Simulation summary

Formula  Space group  Case  Method  Remark  Formation energy [eV]
Mg₃Cd₂HgTe₆  #156  neutral cadmium-on-mercury antisite, 48-atom cell, from the pure elements  PET-MAD-S 1.6+D3(BJ) (machine-learned potential)  -  -0.7
Si₇Ge₂Sn₅  #1  neutral silicon-on-tin antisite (site 3 of 5), 42-atom cell, from the pure elements  vdW-DF-C09  doubtful: it includes the strain energy of another functional's geometry  -0.1
Ca₃Ag₂Zn₂P₄  #164  neutral zinc vacancy defect, 33-atom cell, from the pure elements  HSE06  doubtful: it includes the strain energy of another functional's geometry  1.9
manganese(II) bromide  #186  neutral manganese vacancy defect, 24-atom cell, Br-rich  rev-vdW-DF2  -  -1.2